Within HSE06, interstitial oxygen near the interface between SiO2 and Si(111) (0.7 Å into the Si from interface 2, bonded to 2 Si at charge 0, bonded to 2 Si at charge -2, Fermi level at the VBM of Si, against O2 molecules) (remark: one site in one model; its rebonding leaves an atom further out short of a bond; its depth differs with its charge; not checked against measurements) is found to have a formation energy of the defect with charge q = -1 of 0.08 eV and a formation energy of the defect with charge q = -2 of 1.46 eV.